{"compound": "bcc Mo Σ3 (111)[1-10] symmetric tilt grain boundary containing O solute", "system": "one solute atom per 0.69 nm²", "method": "RPBE", "remark": "the same calculation in r2SCAN missed its lab check", "segregation energy from an interstitial site in bulk Mo (negative if bound) (most stable site) [eV]": -2.37}